aqueous C$_2$H$_2$O$_2$S²⁻ ion, singlet; ligand, in any protonation state: thioglycolate
functional: ωB97M-V/SMD//B3LYP-D4 with no outer waters
E(HOMO): -6.967 eV
lowest virtual orbital energy ε$_L$ (possibly a diffuse state): 1.146 eV
continuum solvation energy: -879.8 kJ mol⁻¹
dipole moment relative to the centre of mass: 4.04 D

[Co(CHN$_4$)(H$_2$O)$_5$]⁺ dissolved in water, octahedral, quartet, ligand bound by 1 ring N; ligand, in any protonation state: tetrazolate
functional: ωB97M-V/SMD//B3LYP-D4 with no outer waters
E(HOMO): -10.084 eV
lowest virtual orbital energy ε$_L$ (possibly a diffuse state): 0.488 eV
continuum solvation energy: -386.7 kJ mol⁻¹
dipole moment relative to the centre of mass: 16.57 D

[Pb(NH$_3$)$_6$]2+ in water, distorted pentagonal pyramidal, singlet
functional: ωB97M-V/SMD//B3LYP-D4 with no outer waters
E(HOMO): -9.296 eV
lowest virtual orbital energy ε$_L$ (possibly a diffuse state): 0.595 eV
continuum solvation energy: -755.0 kJ mol⁻¹
dipole moment relative to the centre of mass: 6.18 D

[Pb(NO$_3$)$_2$(H$_2$O)$_2$] in aqueous solution, roughly pentagonal pyramidal, singlet, ligand bound by 4 O; ligand, in any protonation state: nitrate
functional: ωB97M-V/SMD//B3LYP-D4 with no outer waters
remark: a structure keeps a stray imaginary mode
E(HOMO): -10.376 eV
lowest virtual orbital energy ε$_L$ (possibly a diffuse state): 0.521 eV
continuum solvation energy: -200.1 kJ mol⁻¹
molecular dipole moment: 19.52 D

[TeO(HO$_2$)$_3$(OH)$_2$]⁻(aq), octahedral, singlet, ligand bound by 3 O, protonated at O ×3; ligand, in any protonation state: peroxide
functional: ωB97M-V/SMD//B3LYP-D4 with no outer waters
E(HOMO): -9.778 eV
lowest virtual orbital energy ε$_L$ (possibly a diffuse state): -0.621 eV
continuum solvation energy: -305.9 kJ mol⁻¹
dipole moment relative to the centre of mass: 10.37 D

[VO$_2$Cl$_2$(OH)]²⁻ anion in water, five-coordinate TBP, S = 0
functional: ωB97M-V/SMD//B3LYP-D4 with no outer waters
E(HOMO): -9.473 eV
lowest virtual orbital energy ε$_L$ (possibly a diffuse state): 0.304 eV
continuum solvation energy: -800.8 kJ mol⁻¹
dipole moment relative to the centre of mass: 1.80 D

aqueous [WCl6]⁻, octahedral, doublet
functional: ωB97M-V/SMD//B3LYP-D4 with no outer waters
remark: a structure keeps a stray imaginary mode
E(HOMO): -8.858 eV
lowest virtual orbital energy ε$_L$ (possibly a diffuse state): -2.285 eV
continuum solvation energy: -161.8 kJ mol⁻¹
dipole moment relative to the centre of mass: 0.01 D

[CuI(H$_2$O)$_4$]⁺ dissolved in water, square pyramidal, doublet
functional: ωB97M-V/SMD//B3LYP-D4 with no outer waters
E(HOMO): -9.128 eV
lowest virtual orbital energy ε$_L$ (possibly a diffuse state): -1.661 eV
continuum solvation energy: -346.7 kJ mol⁻¹
dipole moment relative to the centre of mass: 15.86 D

[Au(C$_3$H$_3$O$_4$)(OH)]⁻(aq), linear, singlet, ligand bound by 1 carboxyl O, protonated at carboxyl O; ligand, in any protonation state: malonate
functional: ωB97M-V/SMD//B3LYP-D4 with no outer waters
E(HOMO): -9.266 eV
lowest virtual orbital energy ε$_L$ (possibly a diffuse state): 0.958 eV
continuum solvation energy: -226.7 kJ mol⁻¹
dipole moment relative to the centre of mass: 5.68 D

aqueous C2H10N2²⁺, singlet, protonated at amine N ×2; ligand, in any protonation state: ethylenediamine
functional: ωB97M-V/SMD//B3LYP-D4 with no outer waters
E(HOMO): -13.048 eV
lowest virtual orbital energy ε$_L$ (possibly a diffuse state): 0.989 eV
continuum solvation energy: -981.4 kJ mol⁻¹
dipole moment relative to the centre of mass: 0.00 D

[MoO$_2$(C$_2$O$_4$)(OH)(H$_2$O)]⁻(aq), distorted octahedral, singlet, ligand bound by 2 carboxyl O; ligand, in any protonation state: oxalate
functional: ωB97M-V/SMD//B3LYP-D4 with no outer waters
E(HOMO): -10.136 eV
lowest virtual orbital energy ε$_L$ (possibly a diffuse state): -0.044 eV
continuum solvation energy: -278.2 kJ mol⁻¹
dipole moment relative to the centre of mass: 10.39 D

aqueous [Mn(C2H4NO2)(H2O)4]⁺, octahedral, sextet, ligand bound by 1 amine N and 1 carboxyl O; ligand, in any protonation state: glycinate
functional: ωB97M-V/SMD//B3LYP-D4 with no outer waters
E(HOMO): -8.918 eV
lowest virtual orbital energy ε$_L$ (possibly a diffuse state): 0.430 eV
continuum solvation energy: -434.5 kJ mol⁻¹
dipole moment relative to the centre of mass: 21.49 D